Calculated properties

At the one-shot HSE06 on r²SCAN+rVV10 orbitals and geometries level, an isolated slab of 10 cation layers cleaved from bulk rutile TiO$_2$ (P42/mnm) along the (001) plane (bare surfaces) (remark: not checked against measurements; the k-mesh can miss a band edge) shows an average ionization potential of the two surfaces of 6.97 eV.
According to HSE06 on r²SCAN+rVV10 geometries, 2H-MoS$_2$:P (P63/mmc, 6.25% S-site substitution, [P] = 2.3×10²¹ cm⁻³) (periodically doped bulk layered solid, neutral dopants, cell held at the pristine r2SCAN+rVV10 size and shape, no spin-orbit interaction) (remark: this method missed its lab check) has a hole optical effective mass of 0.852 m₀ and an intraband plasma frequency of 1.93 eV.